First-principles data

r²SCAN gives Ru2Al3Ga (C2, monoclinic) (remark: doubtful: two programs disagree under PBEsol) an excess enthalpy over a mechanical mixture of Fddd RuAl2 and Fddd RuGa2 of -4.645 meV/atom.